Crystal, System, Theory, Closest-contact distance between adsorbate P and surface S atoms not bonded to each other [Å], Largest-magnitude change in P-H bond length on adsorption (signed) [Å]
PH₃(ads) on freestanding ML-WS₂, "molecular adsorption, coverage 0.72 nm⁻²", r²SCAN+rVV10, 3.48, 0.002